Calculated properties

low-density a-InGaZnO₄ (ρ = 4.75 g/cm³), O atom (neighbours Ga at 1.83 Å (which has 4 O), Zn at 1.98 Å (4 O), In at 2.18 Å (3 O); 3.72 Å from the defect) at an O vacancy (charge 0; the missing O was bonded to 3 In; nearest metals In at 1.9 Å, In at 2.0 Å, In at 3.0 Å, Zn at 3.3 Å and In at 3.6 Å)
functional: HSE06 ΔSCF on r²SCAN geometries
remark: not checked against measurements; a learned potential made the glass
O 1s core-level shift (CLS) from the mean O binding energy in the pristine film: -0.58 eV